rSCAN run on AgRh2Si (No. 123) finished: D(E) averaged from about 0.2 eV below to about 0.2 eV above EF = 0.454 states/eV per atom, mean Fermi velocity ⟨vF⟩ = 5.268 10⁵ m/s
optB88-vdW run on CaY2Pt3 (No. 123) finished: D(E) averaged from about 0.2 eV below to about 0.2 eV above EF = 0.479 states/eV per atom
LDA run on Ti2PdZn (No. 139) finished: D(E) averaged from about 0.2 eV below to about 0.2 eV above EF = 1.100 states/eV per atom, mean Fermi velocity ⟨vF⟩ = 3.781 10⁵ m/s
HSE12s run on Sn2GeSi (No. 156) finished: D(E) averaged from about 0.2 eV below to about 0.2 eV above EF = 0.156 states/eV per atom, mean Fermi velocity ⟨vF⟩ = 4.476 10⁵ m/s
r2SCAN run on Ni2AgCuIn2 (P3m1), -3% biaxial strain in the (11-20) plane finished: D(E) averaged from about 0.2 eV below to about 0.2 eV above EF = 0.448 states/eV per atom, average in-plane stress (tensile positive) = -6.846 GPa
BEEF-vdW run on ScCd2 (P6/mmm), on the lattice of ScZn2 finished: D(E) averaged from about 0.2 eV below to about 0.2 eV above EF = 0.763 states/eV per atom, mean Fermi velocity ⟨vF⟩ = 4.444 10⁵ m/s
r2SCAN run on ScAu2Cd (No. 225) finished: D(E) averaged from about 0.2 eV below to about 0.2 eV above EF = 0.504 states/eV per atom, mean Fermi velocity ⟨vF⟩ = 7.271 10⁵ m/s
HSE06 run on LaIrAsO (No. 129) finished: D(E) averaged from about 0.2 eV below to about 0.2 eV above EF = 0.230 states/eV per atom
HSE06 run on TaNb3C4 (No. 221) finished: D(E) averaged from about 0.2 eV below to about 0.2 eV above EF = 0.270 states/eV per atom
SOGGA run on SnCuGe (F-43m) (remark: doubtful) finished: D(E) averaged from about 0.2 eV below to about 0.2 eV above EF = 0.507 states/eV per atom, mean Fermi velocity ⟨vF⟩ = 9.800 10⁵ m/s
PBEsol run on LaPd4Zn (No. 65), -3% equibiaxial strain in (100) finished: D(E) averaged from about 0.2 eV below to about 0.2 eV above EF = 0.366 states/eV per atom, energy difference ΔE with respect to the unstrained lattice = 23.08 meV per atom, average in-plane stress (tensile positive) = -7.145 GPa
WC run on VFeSb (No. 194), -3% [1-100] uniaxial strain finished: D(E) averaged from about 0.2 eV below to about 0.2 eV above EF = 1.396 states/eV per atom
r2SCAN run on SrPt3Al2 (No. 191) finished: D(E) averaged from about 0.2 eV below to about 0.2 eV above EF = 0.263 states/eV per atom
r²SCAN+D3(BJ)-ATM run on vanadium digermanide (No. 139), +5.4% [001]/[110] shear strain finished: D(E) averaged from about 0.2 eV below to about 0.2 eV above EF = 0.409 states/eV per atom, mean Fermi velocity ⟨vF⟩ = 5.088 10⁵ m/s, energy difference ΔE with respect to the unstrained lattice = 20.77 meV per atom, stress in shear = 8.572 GPa
r²SCAN+rVV10 run on ZrFe4Au (No. 216) finished: D(E) averaged from about 0.2 eV below to about 0.2 eV above EF = 0.432 states/eV per atom, spin polarisation of the electronic states near the Fermi level = -18.77 %, max. atomic spin moment ms = 2.636 μB
PBEsol+D3(BJ) run on Ba2Zn3Sn (No. 25) finished: D(E) averaged from about 0.2 eV below to about 0.2 eV above EF = 0.683 states/eV per atom
LDA run on dimolybdenum nitride (No. 166) finished: D(E) averaged from about 0.2 eV below to about 0.2 eV above EF = 0.558 states/eV per atom, mean Fermi velocity ⟨vF⟩ = 4.229 10⁵ m/s
rMS-RPBEl run on InSn (P4/mmm), at 3 GPa finished: D(E) averaged from about 0.2 eV below to about 0.2 eV above EF = 0.482 states/eV per atom, mean Fermi velocity ⟨vF⟩ = 12.41 10⁵ m/s
HSE06 run on LaNiGe2 (No. 166) finished: D(E) averaged from about 0.2 eV below to about 0.2 eV above EF = 0.272 states/eV per atom, mean Fermi velocity ⟨vF⟩ = 6.880 10⁵ m/s
LDA run on Zr4PdAu (No. 97), fixed Zr4PdCu cell finished: D(E) averaged from about 0.2 eV below to about 0.2 eV above EF = 1.034 states/eV per atom
PBEsol run on Ti2TaSn (No. 123) finished: D(E) averaged from about 0.2 eV below to about 0.2 eV above EF = 0.711 states/eV per atom, mean Fermi velocity ⟨vF⟩ = 3.559 10⁵ m/s, Voigt–Reuss–Hill shear modulus = 64.92 GPa, VRH Young's modulus = 168.5 GPa, single-crystal elastic constant C11 = 192.9 GPa, single-crystal elastic constant C12 = 129.4 GPa
MS-PBEl run on SrCu4In (No. 216), fixed CaCu4In cell finished: D(E) averaged from about 0.2 eV below to about 0.2 eV above EF = 0.440 states/eV per atom
PBEsol run on W2SiGe3 (No. 5) finished: D(E) averaged from about 0.2 eV below to about 0.2 eV above EF = 0.424 states/eV per atom, Voigt–Reuss–Hill shear modulus = 93.69 GPa, VRH Young's modulus = 242.9 GPa, isotropically averaged Drude plasma energy = 3.758 eV, ρ0λ averaged over transport directions = 16.70 10⁻¹⁶ Ω m², polycrystalline Poisson's ratio ν (Hill average) = 0.296
r2SCAN run on TaMo5 (No. 10) finished: D(E) averaged from about 0.2 eV below to about 0.2 eV above EF = 0.474 states/eV per atom